Calculated properties

When ScGaAl2N4 (space group P3m1) is calculated with GGA-PBEsol, the lowest optical phonon at the zone centre (negative if imaginary) is 96.72 cm⁻¹, the mean electronic relative permittivity is 5.630, the long-wavelength refractive index (mean over directions) is 2.373 and the birefringence (extraordinary less ordinary index) is -0.006.